## hexagonal diamond Sn(10$\bar{1}$0) surface, H-passivated thin film, t = 4.0 Å
PBE results
surface energy relative to the bulk and H2 molecules: 0.291 J/m²

## Si (Ia-3), (110) surface, 9.4 Å film, hydrogen-capped
PET-OMat-S (machine-learned potential) results
surface energy relative to the bulk and H2 molecules: 0.040 J/m²

## monoclinic ordered Si$_{0.5}$Ge$_{0.5}$(001) surface (C2/c), H-passivated thin film, t = 9.6 Å
r²SCAN+rVV10 results
remark: doubtful: it includes the strain energy of another functional's geometry
surface energy relative to the bulk and H2 molecules: 0.313 J/m²

## zinc-blende SiC(110) surface, H-passivated thin film, t = 7.7 Å
PET-MAD-S 1.6 (machine-learned potential) results
surface energy relative to the bulk and H2 molecules: 0.072 J/m²

## monoclinic SnSiGe(010) surface (Cm), H-passivated thin film, t = 6.3 Å
PBE results
surface energy relative to the bulk and H2 molecules: 0.276 J/m²

## Ge-I(001) surface, H-passivated thin film, t = 7.1 Å
optB88-vdW results
remark: doubtful: it includes the strain energy of another functional's geometry
surface energy relative to the bulk and H2 molecules: 0.589 J/m²

## trigonal tin silicide (SnSi$_5$) (P3m1), (11$\bar{2}$0) facet, H-passivated thin film, t = 5.9 Å
PET-OMat-S (machine-learned potential) results
surface energy relative to the bulk and H2 molecules: 0.029 J/m²

## cubic C(111) surface (Fd$\bar{3}$m), H-passivated thin film, t = 10.3 Å
r2SCAN results
remark: doubtful: it includes the strain energy of another functional's geometry
surface energy relative to the bulk and H2 molecules: -0.947 J/m²